| compound | system | theory | remark | quadrupole coupling C_Q of ¹⁷O [MHz] |
|---|---|---|---|---|
| amorphous InGaZnO4 (cooled at 270 K/ps) | O atom (bonded to 2 In and 2 Zn; 3.23 Å from the defect) at an O vacancy holding two H (charge +2; as one H on metal and a hydroxyl; the missing O was bonded to 2 Ga and 1 Zn; nearest metals Ga at 1.8 Å, Zn at 1.9 Å, Ga at 2.4 Å, In at 2.8 Å and Zn at 3.6 Å) | HSE06 on r2SCAN geometries | such values missed their lab check; a learned potential made the glass; includes a lasting rearrangement of the glass | -2.60 |